{"compound": "IrAl2", "space_group": "Immm", "method": "r²SCAN+SOC", "formation energy from the elements [eV/atom]": -0.8}
{"compound": "tetragonal MgSc2Zn", "space_group": "P4mm, #99", "method": "r2SCAN", "lattice parameter along the a axis [Å]": 3.161, "unit-cell edge length c [Å]": 8.434, "density [g/cc]": 3.540, "average nearest-neighbor distance [Å]": 2.933}